Within r2SCAN, a nitrogen dopant on an oxygen site paired with an oxygen monovacancy (NO–VO) in hafnon (hafnium orthosilicate) (global-minimum configuration found for each charge state) (remark: its two charges lie on unlike sites or axes; not checked against measurements) is found to have a charge-state transition level (2+/+) referenced to the VBM of 1.13 eV, a pressure coefficient of ε(+2/+1) − EV of -12 meV/GPa and a shift per unit pressure of the (+2/+1) trap depth measured from the conduction band edge, EC − ET of 37 meV/GPa.
Nb on Ge's site in Ge4Se3S (P-1) (an ordered alloy, on the 2i site with 1 S + 2 Se neighbours at a mean 2.53 Å) was studied in HSE06 (remark: less sure for a partly filled d or f shell), where its charge-state transition level (+/0) referenced to the VBM equals 0.58 eV, its charge-state transition level (+/0) under the CBM equals 0.88 eV, its charge-state transition level (0/−) referenced to the VBM equals 1.26 eV and its charge-state transition level (0/−) under the CBM equals 0.21 eV.
A silver dopant on an indium site (AgIn) in zinc-blende indium(III) phosphide (global-minimum configuration found for each charge state) was studied in DD-r²SCAN, where its charge-state transition level (0/−) referenced to the VBM equals 0.38 eV, its pressure coefficient of ε(0/-1) − EV equals 0 meV/GPa and its shift per unit pressure of the (0/-1) trap depth measured from the conduction band edge, EC − ET equals 88 meV/GPa.
Within r2SCAN, a vanadium dopant on an aluminum site in rhombohedral lanthanum aluminum oxide (No. 167) (total magnetization (μB): 2 for q = 0, 3 for q = -1) (remark: this method missed its lab check) is found to have a charge-state transition level (0/−) referenced to the VBM of 3.50 eV and a charge-state transition level (0/−) under the CBM of 0.89 eV.
Within DD-r²SCAN, F on O's site next to Ti on Zr's site in monoclinic ZrO2 (P21/c) (in its lowest form at each charge) (remark: not checked against measurements) is found to have a charge-state transition level (0/−) referenced to the VBM of 5.21 eV, a pressure coefficient of ε(0/-1) − EV of 31 meV/GPa and a shift per unit pressure of the (0/-1) trap depth measured from the conduction band edge, EC − ET of -30 meV/GPa.
Within r2SCAN, a beryllium dopant on a silicon site paired with a chlorine dopant on a carbon site (BeSi–ClC) in 4H-carborundum (h site of C, k site of Si, net magnetization 0 μB in the +1 charge state and 1 μB in the 0 charge state, +1 charge state in a metastable structure) (remark: depends on the cell's size; this method missed its lab check) is found to have a charge-state transition level (+/0) referenced to the VBM of 2.08 eV and a charge-state transition level (+/0) under the CBM of 0.53 eV.
A phosphorus dopant on a nitrogen site (PN) in w-aluminium nitride (total magnetization (μB): 1 for q = +3, 0 for q = +2) was studied in r2SCAN (remark: the same atoms are lower as another defect; one charge would lose its carrier to a band; this method missed its lab check), where its charge-state transition level (3+/2+) referenced to the VBM equals -0.16 eV and its charge-state transition level (3+/2+) under the CBM equals 5.07 eV.
Within DD-r²SCAN, a nitrogen dopant on an oxygen site paired with an interstitial hydrogen atom (N_{O}–Hᵢ) in α-quartz silicon dioxide (total magnetization (μB): 1 for q = +1, 0 for q = 0) is found to have a charge-state transition level (+/0) referenced to the VBM of 2.96 eV and a charge-state transition level (+/0) under the CBM of 7.62 eV.
Within HISS, a cobalt dopant on a silicon site (CoSi) in sinoite (disilicon dinitride oxide) (total magnetization (μB): 6 for q = +1, 5 for q = 0) (remark: this method missed its lab check) is found to have a charge-state transition level (+/0) referenced to the VBM of 0.75 eV and a charge-state transition level (+/0) under the CBM of 6.68 eV.
Br on Se's site in rock-salt PbSe (Fm-3m) was studied in r²SCAN+rVV10 with HSE06 band edges + a hydrogenic model with r²SCAN's band mass (remark: spin-orbit coupling matters here, and is left out; this method missed its lab check), where its charge-state transition level (+/0) referenced to the VBM equals 0.72 eV and its charge-state transition level (+/0) under the CBM equals 0.00 eV.
A cobalt dopant on a titanium site (CoTi) in anatase (titania) (total spin moment of 1 μB in the 0 charge state and 2 μB in the -1 charge state, with a metastable structure in the -1 charge state) was studied in DD-r²SCAN (remark: the same atoms are lower as another defect; a lower electronic state was found), where its charge-state transition level (0/−) referenced to the VBM equals 1.56 eV and its charge-state transition level (0/−) under the CBM equals 2.41 eV.
A lithium dopant on a zinc site (LiZn) in Zn₇MgSe₈ (No. 216) (ordered alloy, Wyckoff position 4b, coordinated by 4 Se at an average distance of 2.47 Å) was studied in HSE06 (remark: a charge may not be stable; the host's gap may be too narrow; not checked against measurements), where its charge-state transition level (+/0) referenced to the VBM equals 0.09 eV and its charge-state transition level (+/0) under the CBM equals 2.41 eV.